First-principles data

[HSE06 hybrid DFT] Se4Sn5 in P2_1/c, neutral Se vacancy defect (site 1 of 2), 36-atom cell, Sn-rich (remark: doubtful: it includes the strain energy of another functional's geometry): formation energy E_f = 0.82 eV